Calculated properties

LaAgCdP2 in No. 156, silver-site nickel, 1 in 9 / PBEsol+DMFT / maximum PM-phase persistent d-shell moment 0.769 μB / maximum equal-time d-shell moment 1.076 μB